Computed values

| Compound | Symmetry | Case | Theory | Remark | Result |
|---|---|---|---|---|---|
| ReAl12 | Im-3 | r2SCAN structure | r2SCAN+SOC | - | mean Fermi velocity 7.70 ×10⁵ m/s |
| single fluorine atom on the (111) face of copper | - | - | RPBE | not checked against measurements | adsorption energy from the free atom (negative if bound) -3.570 eV |
| wurtzite AlN with Mg on 8.33% of the cation sites and Zr on 8.33% of the cation sites | - | (0001) film at -1% biaxial strain, one quasi-random Al40Mg4Zr4N48 cell | r2SCAN meta-GGA | the same calculation in r2SCAN+rVV10 missed its lab check | optical permittivity perpendicular to c 4.54; optical permittivity along c 4.79 |
| the gas-phase dissociative electron attachment e⁻ + SiMeF → SiF⁻ + CH3 | - | - | PBE0-D3(BJ)//ωB97X-D3(BJ) | not checked against measurements | thermochemical threshold energy at 0 K 2.18 eV |